DFT results

LaCrFeP<sub>2</sub> [I-4m2] | DFT (PBEsol) | density of electronic states g(E) within roughly 0.4 eV on either side of the Fermi level: 0.775 states/eV per atom | spin polarisation near the Fermi level: -13.99 % | largest atomic spin magnetic moment: 1.438 μB
YMnNi4 [F-43m], Sr substituting for Y, 1 in 4 | vdW-DF-cx | density of electronic states g(E) within roughly 0.4 eV on either side of the Fermi level: 0.877 states/eV per atom | spin polarisation near the Fermi level: -35.56 % | total magnetic moment per cell: 22.52 μB | largest atomic spin magnetic moment: 3.857 μB
RhPt<sub>2</sub>Sn<sub>4</sub> [C2/m] | DFT (PBEsol) | density of electronic states g(E) within roughly 0.4 eV on either side of the Fermi level: 0.359 states/eV per atom
InGa2 [Fd-3m] | r²SCAN+rVV10 (remark: doubtful) | density of electronic states g(E) within roughly 0.4 eV on either side of the Fermi level: 0.445 states/eV per atom
Sc<sub>5</sub>Si<sub>2</sub>Sb [Fmmm], neutral antimony vacancy, 32 atoms/cell | r2SCAN meta-GGA | density of electronic states g(E) within roughly 0.4 eV on either side of the Fermi level: 1.155 states/eV per atom
CoCrAs<sub>2</sub> (1 0 0) [Pmn2<sub>1</sub>], t<sub>film</sub> = 6.9 Å | rMS-RPBEl | density of electronic states g(E) within roughly 0.4 eV on either side of the Fermi level: 0.490 states/eV per atom | spin polarisation near the Fermi level: 18.69 % | largest atomic spin magnetic moment: 3.263 μB
Ta2AlC MAX phase [P63/mmc], Pt substituting for Al, 1 in 8 | r2SCAN meta-GGA | density of electronic states g(E) within roughly 0.4 eV on either side of the Fermi level: 0.345 states/eV per atom
niobium(III) oxide [C2/c] | r²SCAN+SOC | density of electronic states g(E) within roughly 0.4 eV on either side of the Fermi level: 0.243 states/eV per atom
NiCu2In [P4/mmm] | optB88-vdW | density of electronic states g(E) within roughly 0.4 eV on either side of the Fermi level: 0.445 states/eV per atom
Y8PSe4S3 [R-3m], neutral S vacancy, 32-atom cell | HSE06 hybrid DFT | density of electronic states g(E) within roughly 0.4 eV on either side of the Fermi level: 0.350 states/eV per atom
Ge<sub>7</sub>Si<sub>5</sub>C<sub>4</sub> [P1], phosphorus replacing carbon (site 1 of 4), 1-in-8 replacement | DFT (PBEsol) | density of electronic states g(E) within roughly 0.4 eV on either side of the Fermi level: 0.187 states/eV per atom
Sr<sub>2</sub>AgCu<sub>3</sub>P<sub>4</sub> [C222] | BEEF-vdW | density of electronic states g(E) within roughly 0.4 eV on either side of the Fermi level: 0.367 states/eV per atom
Pd<sub>3</sub>Al [P4/mbm], neutral aluminum antisite on the palladium site (12-fold site), 32 atoms/cell | r2SCAN meta-GGA | density of electronic states g(E) within roughly 0.4 eV on either side of the Fermi level: 0.377 states/eV per atom
iron disilicide [P4/mmm], titanium replacing silicon, 1-in-16 replacement | rev-vdW-DF2 | density of electronic states g(E) within roughly 0.4 eV on either side of the Fermi level: 0.443 states/eV per atom
cubic perovskite BaNbO<sub>3</sub> [Pm-3m], sodium replacing niobium, 1-in-8 replacement | AM05 (remark: doubtful) | density of electronic states g(E) within roughly 0.4 eV on either side of the Fermi level: 0.211 states/eV per atom
YScAgCu [P4mm], palladium replacing copper, 1-in-8 replacement | HSE06 hybrid DFT | density of electronic states g(E) within roughly 0.4 eV on either side of the Fermi level: 0.588 states/eV per atom